1. O9Sc2Se3 (space group #176): r2SCAN+rVV10 net magnetic moment 0.0 μB per atom
2. GeIrYb (space group #129): DFT-r2SCAN net magnetic moment 0.0 μB per atom
3. Ir2P2Sm (space group #152): DFT-r2SCAN (remark: 4f moments left out) net magnetic moment 0.0 μB per atom
4. B3C3U (space group #223): DFT-r2SCAN net magnetic moment 0.4 μB per atom
5. CsCu2F7 (space group #139): DFT-r2SCAN net magnetic moment 0.0 μB per atom
6. AgO2Sr (space group #12): DFT-r2SCAN net magnetic moment 0.0 μB per atom
7. Fe3O6V (space group #33): DFT-HSE06 net magnetic moment 0.3 μB per atom
8. ClFe2H3O3 (space group #2): DFT-r2SCAN net magnetic moment 0.0 μB per atom